Computed values

formula, case, functional, remark, initial-state Ga 1s binding-energy shift (relative to its element's mean in the defect-free film) [eV], initial-state Ga 1s binding-energy shift (relative to the same atom without the defect) [eV]
amorphous InGaZnO4 (cooled at 3 K/ps), "Ga atom (bonded to 4 O; 3.86 Å from the defect) at an O vacancy holding one H (charge -1; as H on metal; the missing O was bonded to 1 In, 1 Ga and 2 Zn; nearest metals Ga at 1.2 Å, Ga at 1.7 Å, Ga at 2.8 Å, Zn at 3.0 Å and In at 3.3 Å)", r2SCAN meta-GGA, "not checked against measurements; a learned potential made the glass; it may ionize in a larger cell; metals trap two of the electrons, and in HSE06 such forms are almost never as stable as charge +1; without the cell's charged background, about 0.2 eV higher per unit of positive charge; with the core hole its sign may differ", -0.19, 0.11